orthorhombic Nb₄Cr₃Ru [Pmmm, #47] by r2SCAN -> volume per atom 15.1 Å³/atom